Formula & Symmetry & Case & Theory & Remark & Result & lab value \\
\hline
2H-aluminum nitride & - & - & r2SCAN+rVV10 & - & ρ 3.28 g/cm3; energy above the convex hull of competing phases -1654 meV atom⁻¹; cohesion energy 5.95 eV atom⁻¹ & density 3.26 g/cm³ (2H), cohesive energy 5.76 eV per atom (heats of formation) \\
Cs$_4$Na$_2$Y$_2$(O$_2$)F$_{10}$ & Fmmm, no. 69 & - & HSE06 & - & calculated smallest direct gap 5.39 eV & - \\
In$_4$C$_6$Te$_5$ & P$\bar{3}$m1, no. 164 & - & HSE06 & - & calculated band gap E$_g$ 0.00 eV & - \\
Tm$_3$O$_4$F & C2/c, no. 15 & temperature: 300 & Boltzmann equation in r2SCAN & - & directionally averaged lattice contribution to the thermal conductivity at room temperature (DFT, r2SCAN) 6.71 W/m·K; smallest principal value of the lattice thermal conductivity tensor at room temperature from the Boltzmann transport equation with r²SCAN 6.55 W/m·K; r2SCAN Boltzmann-transport lattice thermal conductivity anisotropy (highest/lowest direction) at room temperature 1.05; mean relative phonon linewidth at room temperature (r2SCAN) 2.1 %; off-diagonal share of the lattice thermal conductivity at room temperature from r2SCAN Boltzmann transport 11.24 % & - \\
NaCuO2 & C2/m & - & r2SCAN+U & - & formation energy -1.14 eV atom⁻¹ & - \\
NaMgBi & P4/nmm, no. 129 & - & r2SCAN+rVV10 & - & shear modulus 16 GPa; elastic modulus (E) 40 GPa & - \\
Ba$_3$Y$_2$Cu$_2$PtO$_{10}$ & C2/m, no. 12 & - & Boltzmann equation in r2SCAN+U & without scattering by spins & ratio of κ$_{ph}$ along the most conductive direction to that along the least conductive (300 K, Boltzmann equation, r²SCAN+U) 1.50; lowest directional κ$_L$ at room temperature (r2SCAN+U, phonon BTE) 2.78 W/m·K; average lattice thermal conductivity at room temperature (r2SCAN+U) 3.60 W/m·K & - \\
double perovskite Ba2MgWO6 & Fm-3m & - & r²SCAN & - & formation energy -3.01 eV atom⁻¹ & - \\
beryllium nitride (Be$_3$N$_2$) & P2$_1$3, no. 198 & - & r2SCAN+rVV10 & - & net magnetic moment μ 0.00 Bohr magnetons per atom & - \\
MgMnSe$_2$ & P$\bar{4}$m2, no. 115 & - & HSE06 & - & calculated band gap E$_g$ 3.46 eV & - \\
SbPO4 & P21/m & - & r2SCAN+rVV10 & - & shear modulus 24 GPa; elastic modulus (E) 62 GPa & - \\
TaWAs$_2$ & P$\bar{6}$m2, no. 187 & (10$\bar{1}$1) slab & r²SCAN & - & γ$_{surf}$ 1.70 J/m2 & - \\
Rb3ReO5 & P21/c & (001) surface & r²SCAN & - & γ$_{surf}$ 0.25 J/m2 & - \\
MgTi$_2$C & P6$_3$/mmc, no. 194 & - & PBEsol & - & shear modulus 32 GPa; elastic modulus (E) 88 GPa & - \\
barium tin fluoride (BaSnF₆) & No. 148 & (112̄0)-oriented surface & r²SCAN & - & ionization potential 9.68 eV & - \\
Pd$_4$BH$_2$ & Cmmm, no. 65 & - & r²SCAN & - & electron-phonon-coupling-weighted log-average phonon energy 20.4 meV; defect-free London length λ$_L$ with the r2SCAN functional 43 nm; ξ$_{clean}$ (r²SCAN) 4514 nm; electron–phonon coupling constant times mean square phonon energy in r2SCAN 1259 meV² & - \\
K$_2$Hg & Cmcm, no. 63 & - & r²SCAN & - & ρ 2.84 g/cm3; energy above the convex hull of competing phases 53 meV atom⁻¹; cohesion energy 0.84 eV atom⁻¹; N(E$_F$) 0.52 per eV per atom & - \\
Ni$_2$Cr$_2$Ge$_2$O$_9$ & P$\bar{3}$c1, no. 165 & (01$\bar{1}$3) slab & r2SCAN+U & - & γ$_{surf}$ 1.48 J/m2 & - \\
Sr$_3$LaNi$_4$H$_{12}$ & Im$\bar{3}$m, no. 229 & - & r²SCAN & - & volume 9.8 Å3/atom & - \\
Ge2SbAs3 & Pbam & gap: HSE06, wavelength: 365, period: 100, width: 30, height: 150 & Meep, on r2SCAN with the gap of HSE06 & - & wire-grid polarizer extinction ratio at 365 nm 46.5 dB; WGP transmittance at 365 nm 58 % & - \\
Hf$_2$Zr$_2$CuHg & P4/mmm, no. 123 & - & r²SCAN & - & volume 20.4 Å3/atom & - \\
Sn2OIF & P21/c & - & r²SCAN & - & bulk modulus B 8 GPa & - \\
Gd$_2$CdO$_4$ & Fd$\bar{3}$m, no. 227 & temperature: 300 & Boltzmann equation in PET-OMat, on a structure that the potential relaxed and DFT didn't & without scattering by spins & average κ$_L$ at room temperature (MLIP, BTE) 5.90 W/m·K; phonon thermal conductivity in the direction of highest conductivity at room temperature from Boltzmann transport calculations with an ML potential 5.90 W/m·K; smallest principal value of the MLIP-based BTE lattice thermal conductivity tensor at room temperature 5.90 W/m·K; ratio of largest to smallest principal lattice thermal conductivity at room temperature from the phonon Boltzmann equation with a machine-learnt potential 1.00; isotropic average of κ$_l$ at room temperature in the absence of isotopic disorder (MLFF-based Boltzmann transport calculation) 5.94 W/m·K; MLIP lattice thermal conductivity in the a direction at room temperature from the phonon BTE 5.90 W/m·K & - \\
cobalt metagermanate (CoGeO$_3$) & C2/c, no. 15 & - & Boltzmann equation in r2SCAN+U & without scattering by spins & κ$_{lat}$ anisotropy (most conductive over least conductive direction) at room temperature calculated with r2SCAN+U 1.8; lattice thermal conductivity κ$_l$ along the lowest-conductivity direction, calculated with r²SCAN+U at room temperature 6.98 W/m·K; average lattice thermal conductivity at room temperature from the Boltzmann transport equation with r2SCAN+U 8.98 W/m·K & - \\
Bi$_3$O$_3$S & P$\bar{3}$1m, no. 162 & - & r²SCAN & - & bulk modulus B 80 GPa & - \\
L10 PtHg & - & - & the Boltzmann equation for a metal (on r2SCAN's electron-phonon coupling, with PBEsol's spin-orbit correction) & - & electronic mean free path ℓ at room temperature from r²SCAN, with any spin–orbit coupling correction included 24.8 nm; intrinsic (phonon-limited) resistivity ρ$_e$-ph at room temperature (r²SCAN plus SOC correction, if any) 5.29 uOhm cm; 300 K resistivity of 8-nm-wide square nanowires from r2SCAN, corrected for spin-orbit interaction where applicable 15.9 uOhm cm; r2SCAN Drude scattering time τ of electrons at room temperature, including any SOC correction 21.1 fs; maximum-to-minimum directional resistivity ratio 2.07; smallest principal value of the phonon-limited resistivity tensor at room temperature 3.46 uOhm cm & - \\
K$_2$Hg$_3$Cd$_3$Po$_4$Te$_3$ & P3, no. 143 & - & r2SCAN+rVV10 & - & shear modulus 12 GPa; elastic modulus (E) 31 GPa & - \\
LiCa3Ni8O16 & Pm & - & r²SCAN & - & volume 9.4 Å3/atom & - \\
ZrNb$_3$In$_2$C$_2$ & P3m1, no. 156 & (10$\bar{1}$1) slab & r²SCAN & - & γ$_{surf}$ 1.93 J/m2 & - \\
ZnGa$_2$SiAs$_4$ & I$\bar{4}$2m, no. 121 & - & r²SCAN & - & largest eigenvalue of κ$_{lat}$ (r2SCAN, phonon BTE, T = 300 K) 25.07 W/m·K; r2SCAN isotope effect P = (κ$_{pure}$ − κ$_{nat}$)/κ$_{nat}$ on the lattice thermal conductivity at room temperature 2.7 % & - \\
CdTe3 & Im-3m & - & r²SCAN & - & ρ 6.80 g/cm3; energy above the convex hull of competing phases 107 meV atom⁻¹; cohesion energy 2.15 eV atom⁻¹; N(E$_F$) 0.35 per eV per atom & - \\
calcite-type AlBO3 & R-3c & temperature: 300 & r²SCAN & - & largest eigenvalue of κ$_{lat}$ (r2SCAN, phonon BTE, T = 300 K) 45.18 W/m·K; r2SCAN-BTE orientationally averaged lattice thermal conductivity at room temperature in the isotopically pure limit 44.93 W/m·K; relative weight of four-phonon processes in the scattering of heat-conducting phonons at room temperature (r2SCAN Boltzmann transport) 3.3 %; phonon mean-free-path at a normalised accumulated thermal conductivity of 0.5 at room temperature (Peierls–Boltzmann equation, r²SCAN) 36.5 nm; κ$_{ph}$,a (300 K, r2SCAN BTE) 45.18 W/m·K; phonon thermal conductivity along b at room temperature from r²SCAN Boltzmann transport calculations 45.18 W/m·K & - \\